First-principles data

According to PBEsol ΔSCF on r²SCAN+rVV10 geometries, an O atom (in HMoO3; bonded to Mo; accepting an H bond from O) of the adsorbed product of the step O-MoO2Cl* + H2O → O-MoO2(OH)* + HCl (earlier: MoO2Cl2 binds at O-H and loses Cl as HCl) on amorphous InGaZnO4 with 6.9 OH per nm² (coverage 0.86 per nm²) (remark: not checked against measurements; one small patch, and a learned potential made the glass; the surface is metastable, as it has a lower form; the product may have lower forms) has an O 1s core-level shift with respect to Mo-bound O in gaseous MoO2Cl2 of -2.43 eV.
According to r²SCAN ΔSCF on r²SCAN+rVV10 geometries, an O atom (in C8H11O2Si; bonded to C and Si; accepting an H bond from O; one of 2 alike) of the adsorbed product of the step O-H* + SiPh(OMe)3 → O-SiPh(OMe)2* + MeOH on hydroxylated α-Al2O3(0001) surface with 15.3 bridging OH groups per nm² (coverage 0.73 per nm²) (remark: not checked against measurements; the product may have lower forms) has a core-level O 1s binding-energy shift (relative to O bonded to C and Si in gaseous SiPh(OMe)3) of -0.89 eV, an initial-state part of the O 1s shift (relative to O bonded to C and Si in gaseous SiPh(OMe)3) of 0.03 eV and a final-state (screening) part of the O 1s shift (relative to O bonded to C and Si in gaseous SiPh(OMe)3) of -0.92 eV.
At the PBEsol ΔSCF on r²SCAN geometries level, Ge_Ga in monoclinic Ga2O3 (charge +1, on the Ga site with 4 O at 1.84 to 1.87 Å, atom: O with 1 Ge at 1.77 Å and 2 Ga at 1.88 to 2.02 Å, 1.8 Å from the defect) (remark: such values missed their lab check) shows an O 1s core-level shift relative to the same site in the perfect crystal of 1.01 eV and an O 1s core-level binding energy shift relative to the average over O sites in the perfect crystal of 1.12 eV.
According to HSE06 ΔSCF, an O atom (bonded to 3 Al at 1.78 to 1.83 Å; 5.3 Å into the amorphous Al2O3 from the interface) in a stack of amorphous Al2O3/amorphous InGaZnO4 heterostructure (remark: atoms' shifts narrowly missed their lab check; one small model of the interface; the band offset between the layers probably has the wrong sign) has an O 1s core-level shift with respect to the mean binding energy in the a-InGaZnO4 interior of 0.55 eV.
According to r²SCAN ΔSCF on r²SCAN+rVV10 geometries, an O atom (in O3; bonded to 2 O) of reacted O3 (turned into CH3O3 (with CH3 from the slab, on Si)) on α-cristobalite SiO2(101) surface with 2.4 OSi(CH3)3 and 2.4 OH groups per nm² (coverage 0.61 per nm²) (remark: not checked against measurements; one of several forms of this termination; other products may be lower; less sure, as electrons probably drifted into a level that the hole pulls down) has a ΔBE(O 1s) vs. O bonded to O in O3(g) of -1.92 eV and an O 1s binding-energy shift due to final-state effects (relative to O bonded to O in O3 gas) of -1.77 eV.
At the r²SCAN ΔSCF level, an O atom (neighbours Ga at 1.86 Å (which has 4 O), Zn at 2.04 Å (4 O), In at 2.13 Å (4 O), In at 2.46 Å (6 O); 2.4 Å from the defect) at an O vacancy holding one H (charge +1; as H on metal; the missing O was bonded to 1 In, 1 Ga and 2 Zn; nearest metals Zn at 2.0 Å, Zn at 2.0 Å, In at 2.2 Å, Ga at 2.5 Å and Zn at 3.4 Å) in amorphous In-Ga-Zn oxide (In:Ga:Zn = 1:1:2) (remark: not checked against measurements; a learned potential made the glass; without the cell's charged background, about 0.2 eV higher per unit of positive charge) shows an O 1s chemical shift in binding energy, referenced to the average of all O sites in the defect-free film of 0.53 eV.
At the PBEsol ΔSCF on r²SCAN+rVV10 geometries level, an O atom (in C2H5O3Zn; bonded to 2 O) of the adsorbed product of the step O-ZnEt* + O3 → O-Zn(CH2CH2-OOOH)* (earlier: ZnEt2 binds at O-H and loses Et as C2H6) on hydroxylated wurtzite ZnO(0001), with 5.6 bridging OH per nm² (coverage 0.92 per nm²) (remark: not checked against measurements; the slab has an unscreened polarization field; the product may have lower forms; less sure, as electrons probably drifted into a level that the hole pulls down) shows a core-level O 1s binding-energy shift (relative to O bonded to 2 O in gaseous O3) of -9.09 eV.
According to r²SCAN ΔSCF, an O atom (neighbours Ga at 1.83 Å (which has 5 O), Ga at 1.86 Å (4 O), Zn at 2.06 Å (5 O)) in non-crystalline In–Ga–Zn oxide with [In]:[Ga]:[Zn] = 1:4:1 (defect-free, quenched sample 1) (remark: not checked against measurements; a learned potential made the glass) has an O 1s chemical shift in binding energy, referenced to the average of all O sites in the defect-free film of -0.25 eV.
At the LAK ΔSCF on r²SCAN geometries level, an O atom (bonded to 2 Hf at 2.01 to 2.10 Å and 1 Ta at 2.38 Å; 1.8 Å from the defect's centre; 2.2 Å into the amorphous HfO2 from the electrode's outer plane) at an O vacancy (3.8 Å into the amorphous HfO2 from the electrode's outer plane) in a stack of TaN(001)/a-HfO2/TaN(001) (+4.8 O/nm²) (remark: atoms' shifts narrowly missed their lab check; one small model of the interface; the stack has a lower, rebuilt form) shows an O 1s BE shift vs. the same atom without the defect of 0.87 eV.
At the HSE06 ΔSCF level, an added O atom (bonded to 1 H at 0.99 Å, 1 Ga at 1.95 Å and 1 In at 2.25 Å; 4.9 Å into the In0.5Ga0.5As from the interface) at O on As's site with added H (charge 0; 4.4 Å into the In0.5Ga0.5As from the interface) in a stack of Al2O3 on arsenic-terminated (001) In0.5Ga0.5As (remark: atoms' shifts narrowly missed their lab check; one small model of the interface; the alloy is an ordered stand-in; includes this model's interface dipole) shows an oxygen 1s binding energy minus its average over the interior of the amorphous Al2O3 lacking the defect of -1.52 eV.
According to LAK ΔSCF on r²SCAN geometries, an O atom (neighbours In at 2.14 Å (which has 6 O), In at 2.16 Å (6 O), In at 2.17 Å (6 O); 3.02 Å from the defect) at interstitial H (charge -1; as H on metal; nearest metals Zn at 1.7 Å, In at 1.8 Å, In at 3.1 Å, Zn at 3.1 Å and In at 3.3 Å) in amorphous In-Zn oxide (In:Zn = 1:1) (remark: not checked against measurements; a learned potential made the glass; usually not the lowest form at this charge; includes a lasting rearrangement of the glass; without the cell's charged background, about 0.2 eV higher per unit of positive charge) has an O 1s chemical shift in binding energy, referenced to the average of all O sites in the defect-free film of -0.82 eV.
According to RPBE ΔSCF on r²SCAN+rVV10 geometries, an O atom (bonded to C, and to Ti of the surface; O-C 1.17 Å, O-surface Ti 2.46 Å; one of 3 alike) of intact adsorbed Mo(CO)6 on pristine TiN(100) (coverage 0.86 per nm²) (remark: not checked against measurements) has a core-level shift (CLS) of O 1s, after addition of the surface's pre-adsorption work function, with respect to O bound to C in the free hexacarbonylmolybdenum(0) molecule of -3.71 eV.